First-principles data

Crystal  Symmetry  System  expt.  Functional  Remark  Result
PdSeICl  P1̄  sheet, number of layers: 1  -  r²SCAN+rVV10  -  VBM depth below vacuum 6.0 eV
Ti₂MgC  R3m  (112̄0) facet, thickness t = 4.6 Å  -  GGA-PBEsol  -  average DOS within approximately ±0.2 eV of the Fermi level 1.053 states/eV per atom
Cu₃Sr  P6₃/mmc  -  -  PET-MAD-S 1.6 (machine-learned potential)  -  ΔEf -0.1 eV atom⁻¹
HfTaN2  P-3m1  Ti substituting for Hf, 1 in 9  -  HSE12s  -  average DOS within approximately ±0.4 eV of the Fermi level 0.360 states/eV per atom
cadmium telluride (CdTe)  Pbca  (110) facet, thickness t = 9.0 Å  CdTe (zinc blende, F-43m): electron affinity 4.3 eV  vdW-DF3-opt1  -  EA 4.5 eV
Ir₃Sc₄  R3̄m  (0001) facet, thickness t = 21.9 Å  -  HSE06  -  WF 2.9 eV
Ni₅Pt₆Mn  P2/m  -  -  PBEsol+SOC  -  calculated band gap 0.0 eV
Ti₂MgCaO₆  R3  -  -  SCAN  -  calculated widest band gap in the vicinity of the Fermi level 4.083 eV; calculated HOMO-LUMO energy gap ΔEHL 4.083 eV
CdNaK₂F₆  I4/m  -  -  r²SCAN  doubtful: the average over energy may be far from the value at the Fermi level itself, and can even change the other way  average DOS within approximately ±0.4 eV of the Fermi level 0.537 states/eV per atom
KNbO3  R-3  -  -  PBEsol+DMFT  -  max. long-lived d moment (PM state) 0.055 Bohr magnetons; largest instantaneous d-shell magnetic moment 1.359 Bohr magnetons
CaV2Ga4  I4/mmm  -  -  HSE06  -  average DOS within approximately ±0.2 eV of the Fermi level 0.310 states/eV per atom
Sc2InGa2N5  C2/m  (010) surface, 9.0 Å film  -  r²SCAN  -  EA 2.4 eV
OsCdF₆  R3̄  neutral fluorine monovacancy, supercell of 32 atoms  -  r²SCAN+rVV10  doubtful: the cells may differ in a second way, such as a distortion that only some of them made, so their differences needn't come from the stated change  average DOS within approximately ±0.4 eV of the Fermi level 0.126 states/eV per atom
Hg₂CdS₂Se  Cmc2₁  (010) facet, thickness t = 7.3 Å  -  HSE06  -  EA 4.4 eV
Ir₂WTi₃  P4/mmm  (101) facet, thickness t = 8.8 Å  -  GGA-PBEsol  -  surface energy γ 3.1 J/m2
Ag₂Pd₉Fe  P4/mmm  -  -  r²SCAN  -  average DOS within approximately ±0.4 eV of the Fermi level 0.801 states/eV per atom; DOS spin polarization near EF -25.90 %; highest spin moment of any atom 3.509 Bohr magnetons
TiYNO₂  I2₁2₁2₁  neutral titanium monovacancy, 40-atom supercell, referenced to the pure elements  -  HSE06  doubtful: it includes the strain energy of another functional's geometry  formation enthalpy 8.5 eV
Ti3VC2N2  Cm  (010) surface, 7.4 Å film  -  r²SCAN+D3(BJ)-ATM  -  WF 3.5 eV
SrCoSi  P4/nmm  neutral N interstitial, 24-atom cell  -  HSE06  -  average DOS within approximately ±0.4 eV of the Fermi level 0.366 states/eV per atom
Rb2PdF3Br  Amm2  (110) surface, 7.2 Å film  -  HISS  doubtful: the cells may differ in a second way, such as a distortion that only some of them made, so their differences needn't come from the stated change  VBM depth below vacuum 6.7 eV
Ga₂In₂CdZnSe₄Te₄  C2  -  -  HSE06  -  mean bond length at the Cd site for 4-fold coordination 2.741 angstrom; mean bond length at the Zn site for 4-fold coordination 2.601 angstrom
Cu₄Ni₃Co  Cmm2  neutral copper on the cobalt site, supercell of 32 atoms  -  GGA-PBEsol  -  average DOS within approximately ±0.4 eV of the Fermi level 1.041 states/eV per atom; DOS spin polarization near EF -42.69 %; total spin magnetic moment of the cell 8.152 Bohr magnetons; highest spin moment of any atom 1.619 Bohr magnetons
InNa₃Cl₆  R3̄  tellurium substituting for chlorine, 1 in every 18 substituted  -  AM05  doubtful: it includes the strain energy of another functional's geometry  substitution energy E_sub 3.0 eV
AlAu₂V₈SiB₄  Imm2  -  -  r²SCAN  -  mean atomic volume 12 Å³ per atom